Computed values

formula	case	method	isotropic ¹⁷O hyperfine coupling a [MHz]	axial ¹⁷O hyperfine coupling b (A∥ = a + 2b) [MHz]	quadrupole coupling eQVzz/h of ¹⁷O [MHz]	field-gradient asymmetry η	net spin on the atom (in its Voronoi cell) [electrons]	net s spin on the atom (in its PAW sphere) [electrons]
α-quartz silicon(IV) oxide	pair made of a germanium atom occupying a silicon lattice site and a fluorine atom occupying an oxygen lattice site, charge 0, spin 1/2, about C1 symmetry, nucleus: O with 2 Si at 1.61 to 1.62 Å, 2.8 Å from the atom with the most spin	HSE06	-62.3	-8.47	-5.47	0.25	0.078	0.007